Calculated properties

crystal, system, theory, remark, result
"amorphous multicomponent oxide with In, Ga and Zn cations in a mole ratio of 2:1:3", "O atom (bonded to 3 Zn; to 4 Zn without the defect; 3.65 Å from the defect) at an O vacancy (charge +2; the missing O was bonded to 1 In, 1 Ga and 2 Zn; nearest metals Zn at 2.2 Å, Ga at 2.3 Å, Zn at 2.4 Å, In at 2.6 Å and Zn at 3.4 Å)", r2SCAN, such values missed their lab check; a learned potential made the glass, ¹⁷O quadrupolar coupling constant C_Q 2.03 MHz; electric field gradient asymmetry parameter 0.63
amorphous InZnO_x (In/Zn = 1/1), "O atom (bonded to 1 In and 3 Zn; 3.21 Å from the defect) at an O vacancy (charge 0; the missing O was bonded to 3 In; nearest metals In at 2.0 Å, In at 2.3 Å, In at 2.6 Å, Zn at 3.2 Å and Zn at 3.3 Å)", LAK on r2SCAN geometries, such values missed their lab check; a learned potential made the glass; it may ionize in a larger cell, ¹⁷O quadrupolar coupling constant C_Q -1.80 MHz
amorphous Ga2O3, "O atom (bonded to 3 Ga; 3.88 Å from the defect) at interstitial H (charge +1; as a hydroxyl; nearest metals Ga at 2.3 Å, Ga at 2.4 Å, Ga at 2.7 Å, Ga at 2.7 Å and Ga at 3.0 Å)", HSE06 on r2SCAN geometries, such values missed their lab check; a learned potential made the glass, ¹⁷O quadrupolar coupling constant C_Q 5.88 MHz
a-InGaZnO4 at a low density of 5.53 g/cm³, "O atom (bonded to 3 In and 1 Ga; 3.61 Å from the defect) at an O vacancy with one H 2.5 Å away (charge -1; as H on metal; the missing O was bonded to 4 In; the metals nearest to the vacant site are In at 1.9 Å, In at 2.0 Å, In at 2.5 Å, In at 2.7 Å and Ga at 3.6 Å)", LAK on r2SCAN geometries, "such values missed their lab check; a learned potential made the glass; metals trap two of the electrons, and in HSE06 such forms are almost never as stable as charge +1; includes a lasting rearrangement of the glass", ¹⁷O quadrupolar coupling constant C_Q 2.79 MHz
"amorphous multicomponent oxide with In, Ga and Zn cations in a mole ratio of 1:4:1", "O atom (bonded to 1 In, 2 Ga and 1 Zn; 3.94 Å from the defect) at interstitial H (charge -1; as a hydroxyl; nearest metals Ga at 2.3 Å, Ga at 2.5 Å, Ga at 2.5 Å, Ga at 2.6 Å and Ga at 2.7 Å)", LAK on r2SCAN geometries, "such values missed their lab check; a learned potential made the glass; it may ionize in a larger cell; metals trap two of the electrons, and in HSE06 such forms are almost never as stable as charge +1", ¹⁷O quadrupolar coupling constant C_Q -4.68 MHz
"amorphous multicomponent oxide with In, Ga and Zn cations in a mole ratio of 3:1:1", "O atom (bonded to 2 In and 1 Zn; 2.92 Å from the defect) at an O vacancy (charge +2; the missing O was bonded to 4 In; nearest metals In at 2.2 Å, In at 2.4 Å, In at 2.5 Å, In at 2.8 Å and Zn at 3.3 Å)", r2SCAN, such values missed their lab check; a learned potential made the glass; includes a lasting rearrangement of the glass, ¹⁷O quadrupolar coupling constant C_Q 5.44 MHz; electric field gradient asymmetry parameter 0.32
amorphous InGaO_x (In/Ga = 1/5), "O atom (bonded to 3 Ga at 1.82 to 2.02 Å), defect-free, quenched sample 8", HSE06 on r2SCAN geometries, such values missed their lab check; a learned potential made the glass, ¹⁷O quadrupolar coupling constant C_Q 3.36 MHz
amorphous GaZnO_x (Ga/Zn = 1/5), "O atom (bonded to 4 Zn at 1.91 to 2.05 Å) (the lower in coupling of 2 such), defect-free, quenched sample 6", HSE06 on r2SCAN geometries, such values missed their lab check; a learned potential made the glass, ¹⁷O quadrupolar coupling constant C_Q 1.73 MHz
amorphous Ga-Zn oxide (Ga:Zn = 1:1), "O atom (bonded to 3 Ga and 1 Zn; 3.49 Å from the defect) at an O vacancy holding one H (charge +1; as H on metal; the missing O was bonded to 1 Ga and 3 Zn; nearest metals Zn at 1.9 Å, Zn at 1.9 Å, Ga at 2.0 Å, Zn at 2.4 Å and Zn at 3.7 Å)", r2SCAN, "such values missed their lab check; a learned potential made the glass; the sign means little, as η is near 1", ¹⁷O quadrupolar coupling constant C_Q -2.65 MHz; electric field gradient asymmetry parameter 0.91
"amorphous multicomponent oxide with In, Ga and Zn cations in a mole ratio of 1:3:6", "O atom (bonded to 1 Ga and 2 Zn; 2.97 Å from the defect) at an O vacancy holding two H (charge +2; as one H on metal and a hydroxyl; the missing O was bonded to 4 Zn; nearest metals Zn at 1.8 Å, Zn at 2.1 Å, Zn at 2.7 Å, Zn at 2.9 Å and Ga at 3.5 Å)", r2SCAN, such values missed their lab check; a learned potential made the glass, ¹⁷O quadrupolar coupling constant C_Q 4.04 MHz; electric field gradient asymmetry parameter 0.13
amorphous InGaO_x (In/Ga = 1/2), "O atom (bonded to 2 In and 2 Ga at 1.93 to 2.32 Å) (the higher in coupling of 2 such), defect-free, quenched sample 4", HSE06 on r2SCAN geometries, such values missed their lab check; a learned potential made the glass, ¹⁷O quadrupolar coupling constant C_Q 2.52 MHz
amorphous InGaO_x (In/Ga = 1/1), "O atom (bonded to 2 In and 1 Ga at 1.95 to 2.18 Å), defect-free, quenched sample 5", r2SCAN, such values missed their lab check; a learned potential made the glass, ¹⁷O quadrupolar coupling constant C_Q 1.88 MHz; electric field gradient asymmetry parameter 0.32
"amorphous multicomponent oxide with In, Ga and Zn cations in a mole ratio of 2:1:2", "O atom (bonded to 2 In, 1 Ga and 1 Zn; 2.75 Å from the defect) at an O vacancy holding one H (charge +1; as H on metal; the missing O was bonded to 1 In, 1 Ga and 1 Zn; nearest metals Ga at 1.7 Å, In at 2.3 Å, Zn at 2.4 Å, In at 3.3 Å and Zn at 3.3 Å)", r2SCAN, such values missed their lab check; a learned potential made the glass, ¹⁷O quadrupolar coupling constant C_Q 4.57 MHz; electric field gradient asymmetry parameter 0.35
"amorphous multicomponent oxide with In, Ga and Zn cations in a mole ratio of 2:1:1", "O atom (bonded to 1 In, 1 Ga and 1 Zn; 4.00 Å from the defect) at an O vacancy with one H 2.6 Å away (charge -1; as H on metal; the missing O was bonded to 2 In and 2 Zn; the metals nearest to the vacant site are Zn at 1.6 Å, In at 1.9 Å, In at 2.1 Å, Zn at 2.5 Å and Zn at 3.5 Å)", r2SCAN, "such values missed their lab check; a learned potential made the glass; metals trap two of the electrons, and in HSE06 such forms are almost never as stable as charge +1", ¹⁷O quadrupolar coupling constant C_Q 4.28 MHz; electric field gradient asymmetry parameter 0.44
"amorphous multicomponent oxide with In, Ga and Zn cations in a mole ratio of 3:2:1", "O atom (bonded to 1 In and 2 Ga at 1.79 to 2.04 Å), defect-free, quenched sample 7", r2SCAN, such values missed their lab check; a learned potential made the glass, ¹⁷O quadrupolar coupling constant C_Q 6.07 MHz; electric field gradient asymmetry parameter 0.06
amorphous In-Ga oxide (In:Ga = 2:1), "O atom (bonded to 2 In and 2 Ga; 3.40 Å from the defect) at an O vacancy (charge 0; the missing O was bonded to 2 In and 1 Ga; nearest metals Ga at 1.6 Å, In at 2.0 Å, In at 2.6 Å, In at 3.1 Å and In at 3.4 Å)", HSE06 on r2SCAN geometries, such values missed their lab check; a learned potential made the glass, ¹⁷O quadrupolar coupling constant C_Q 2.44 MHz
amorphous In2O3, "O atom (bonded to 4 In; 2.47 Å from the defect) at interstitial H (charge -1; as H on metal; nearest metals In at 1.7 Å, In at 2.2 Å, In at 2.6 Å, In at 2.8 Å and In at 2.9 Å)", LAK on r2SCAN geometries, such values missed their lab check; a learned potential made the glass; usually not the lowest form at this charge, ¹⁷O quadrupolar coupling constant C_Q 1.17 MHz
"amorphous multicomponent oxide with In, Ga and Zn cations in a mole ratio of 2:3:1", "O atom (bonded to 2 In and 1 Zn at 1.90 to 2.23 Å), defect-free, quenched sample 5", r2SCAN, "such values missed their lab check; a learned potential made the glass; the sign means little, as η is near 1", ¹⁷O quadrupolar coupling constant C_Q 0.90 MHz; electric field gradient asymmetry parameter 0.93
"amorphous multicomponent oxide with In, Ga and Zn cations in a mole ratio of 4:1:1", "O atom (bonded to 2 In, 1 Ga and 1 Zn at 1.96 to 2.21 Å), defect-free, quenched sample 6", HSE06 on r2SCAN geometries, such values missed their lab check; a learned potential made the glass, ¹⁷O quadrupolar coupling constant C_Q -1.13 MHz
amorphous GaZnO_x (Ga/Zn = 2/1), "O atom (bonded to 2 Ga at 1.83 to 1.86 Å), defect-free, quenched sample 6", r2SCAN, such values missed their lab check; a learned potential made the glass, ¹⁷O quadrupolar coupling constant C_Q -3.78 MHz; electric field gradient asymmetry parameter 0.86
amorphous GaZnO_x (Ga/Zn = 1/2), "O atom (bonded to 1 Ga and 3 Zn at 1.86 to 2.12 Å), defect-free, quenched sample 3", HSE06 on r2SCAN geometries, such values missed their lab check; a learned potential made the glass, ¹⁷O quadrupolar coupling constant C_Q 3.07 MHz
amorphous InZnO_x (In/Zn = 1/5), "O atom (bonded to 1 In and 3 Zn; 2.72 Å from the defect) at interstitial H (charge -1; as H on metal; nearest metals Zn at 1.6 Å, In at 1.9 Å, Zn at 2.2 Å, Zn at 3.1 Å and In at 3.2 Å)", r2SCAN, such values missed their lab check; a learned potential made the glass; usually not the lowest form at this charge; includes a lasting rearrangement of the glass, ¹⁷O quadrupolar coupling constant C_Q 1.67 MHz; electric field gradient asymmetry parameter 0.89
amorphous In-Ga-Zn oxide (In:Ga:Zn = 5:1:3), "O atom (bonded to 3 In; 3.60 Å from the defect) at an O vacancy (charge 0; the missing O was bonded to 2 In, 1 Ga and 1 Zn; nearest metals In at 1.7 Å, In at 1.9 Å, Zn at 2.6 Å, Ga at 3.2 Å and Ga at 3.3 Å)", LAK on r2SCAN geometries, such values missed their lab check; a learned potential made the glass, ¹⁷O quadrupolar coupling constant C_Q 4.73 MHz
amorphous InZnO_x (In/Zn = 2/1), "O atom (bonded to 3 In and 1 Zn; 3.96 Å from the defect) at interstitial H (charge -1; as H on metal; nearest metals Zn at 1.7 Å, In at 2.0 Å, Zn at 2.5 Å, In at 3.1 Å and In at 3.3 Å)", LAK on r2SCAN geometries, such values missed their lab check; a learned potential made the glass; usually not the lowest form at this charge; includes a lasting rearrangement of the glass, ¹⁷O quadrupolar coupling constant C_Q 2.17 MHz